Calculated properties

crystal & space group & system & functional & remark & result \\
\hline
NH$_{2}$(a) + O(a) → NH(a) + OH(a) on tetragonal MoSi$_{2}$(112) (Si-terminated) & - & - & rev-vdW-DF2 & not checked against measurements & reaction energy with each species adsorbed separately -0.05 eV \\
W & Im-3m & free-standing 1.19 nm diameter [111] nanowire, 19 atoms per repeat & PBEsol + non-self-consistent spin-orbit coupling on rescaled r2SCAN geometries & - & DOS at E$_{F}$ 0.788 states/(eV atom) \\
polar orthorhombic (Pca21) Hf0.5Zr0.5O2 with Y on 6.25% of the cation sites and Ta on 6.25% of the cation sites & - & stress-free, one quasi-random Hf14Zr14Y2Ta2O64 cell, uniform polarization reversal with the polar and spacer layers swapping roles & LDA & not checked against measurements & total energy change on polarization reversal with the dopant configuration frozen -2.2 meV per formula unit; ferroelectric polarization P$_{s}$ along c, half of the total reversal 2P_s 56.1 μC/cm2 \\
Re single atom on freestanding 1H-MoS$_{2}$ (monolayer) with a 21.8° tilt grain boundary of 5-7 dislocation cores and Mo-Mo bonds & - & - & r2SCAN+rVV10 & this method missed its lab check & most favourable site energy per Re atom relative to bulk Re 1.80 eV; ΔE$_{min}$ (ref. adatom on pristine sheet) -4.47 eV \\
the reaction CH3CC* → CH2CC* + H* on Co(0001) & - & - & optB88-vdW//rev-vdW-DF2 & the same calculation in rev-vdW-DF2 missed its lab check & transition-state energy relative to the adsorbed reactant 0.81 eV \\
SiF3 adsorbed on Si-terminated PtSi(011) (axes b < a < c) & - & - & rev-vdW-DF2 & this method missed its lab check & ΔE$_{f}$ (vs. HF(g), SiH$_{4}$(g), H$_{2}$(g)) -4.67 eV \\
adsorbed CH$_{3}$C(CH$_{2}$)CH$_{3}$ on Al-terminated θ-CuAl$_{2}$(001) & - & - & rev-vdW-DF2 & - & ΔZPVE on adsorption -0.01 eV; net QTAIM charge on the adsorbate -1.37 e; work function change upon adsorption at one adsorbate per 1.46 nm² -0.03 eV; largest harmonic frequency of the adsorbed species 2967 cm^-1 \\
Y- and Ta-codoped o-ZrO$_{2}$ (Pca2₁), Y at 6.25% and Ta at 6.25% of the cation sublattice & - & stress-free, one quasi-random Zr28Y2Ta2O64 cell, uniform polarization reversal with the polar and spacer layers swapping roles & PBEsol & not checked against measurements; another path to the same state is lower & transition-state energy for polarization switching, relative to the initial polar state 96.1 meV per formula unit \\
gas-phase reaction cyclo[CH2CH2CH2CH2CH2CH2CH2CH2] → cyclo[CH2CH2CH2CH2CH2CH2CHCH] + H2 & - & - & PBE0-D3(BJ) & not checked against measurements & enthalpy change for the reaction at 298 K 130.4 kJ/mol; entropy of reaction at 298 K and 1 bar 133 J/(mol K) \\
hydroxylated (0001) surface of α-Al$_{2}$O$_{3}$ with a bridging OH density of 15.3 nm⁻² & - & reaction O-H* + O-SiH2(NHtBu)* → (O)2SiH2* + tBuNH2 (later ligand exchange; following O-H* + SiH2(NHtBu)2 → O-SiH2(NHtBu)* + tBuNH2; the grafted Si is bonded to one O of the surface), 1.37 nm² cell & transition-state theory on ωB97M-V//r2SCAN+rVV10 & r2SCAN+rVV10 missed its lab check on barriers; a higher saddle may lie on the way & log10(k/s⁻¹) at 100 °C 0.2; log10(k/s⁻¹) at 200 °C 2.8; log10(k/s⁻¹) at 300 °C 4.4; log10(k/s⁻¹) at 400 °C 5.6 \\
polar o-phase of ZrO$_{2}$ (Pca2₁) & - & (001) film at -2% biaxial strain, uniform polarization reversal with the polar and spacer layers swapping roles & PBEsol & the same calculation in r2SCAN+rVV10 missed its lab check; real films switch at far lower fields & theoretical intrinsic coercivity from the steepest slope of the polarization-reversal path, forward 11.8 MV/cm; E$_{c}$,int from the path's maximum slope, backward direction 11.8 MV/cm \\
(OH + H)/Si$_{0.5}$Ge$_{0.5}$(100) (one Si–OH and one Ge–H per dimer, alternate sides of the row) & - & etch step (*Ge)(*GeH)(*Si)Si(OH) + HF(g) + H2O(g) → (*GeH)(*Si)SiF(OH) + *GeH + H2O(g) (HF breaking the Si-Ge back bond, with H2O as the proton's relay), at the Si that starts bonded to O at 1.66, Si at 2.36, Ge at 2.39 and Ge at 2.47 Å, whose 2.39 Å bond breaks, 1.22 nm² cell & r2SCAN+rVV10 & not checked against measurements; one random arrangement of the alloy & co-adsorption energy of the two reactant molecules (negative if bound) -1.27 eV; ΣE(isolated products) − ΣE(isolated reactants) -0.77 eV; energy of reaction from infinitely separated reactants to surface-bound products prior to desorption -1.25 eV; desorption energy of the gas-phase product 0.48 eV \\
Al impurity at the (10$\bar{1}$3) symmetric tilt boundary with [1$\bar{2}$10] tilt axis in hexagonal close-packed Ru & - & substituting on the most open Ru site, one solute atom per 0.67 nm² & r²SCAN & this method missed its lab check & dopant or impurity segregation energy, bulk Ru substitutional site as zero (negative if trapped) -0.34 eV \\
splitting of Al(CH$_{3}$)F* into AlF* and CH$_{3}$* on the Al$_{3}$Ta(110) surface with aluminum as the outermost layer & - & - & r2SCAN+rVV10//rev-vdW-DF2 & the same calculation in rev-vdW-DF2 missed its lab check; the saddle has no imaginary mode on a rigid slab; the top lies below the separated reactants or products & transition-state energy relative to the adsorbed reactant 1.01 eV \\
gas-phase ion-pair formation e⁻ + Mo(MeCp)2 → Mo(MeCp)⁺ + MeCp⁻ + e⁻ & - & - & PBE0-D3(BJ)//ωB97X-D3(BJ) & not checked against measurements & thermochemical reaction threshold ΔE(0 K) 9.39 eV \\
HfF$_{4}$ in the amorphous phase & - & ligand transfer F* + Hacac → acac* + HF, which hands acac to a top Hf atom (originally bonded to 6 F), 1.39 nm² cell & rev-vdW-DF2//r2SCAN+rVV10 & not checked against measurements; one site of one small amorphous model & adsorption energy before reaction (negative if bound) -1.50 eV; energy change of reaction, separated reactants to products after desorption -0.62 eV; energy change from the separated reactants to the products as adsorbed, desorption not included -0.87 eV; E$_{des}$ of the gaseous product 0.24 eV; ΔE (separated reactants → separated products, most stable surface structure found) -0.79 eV \\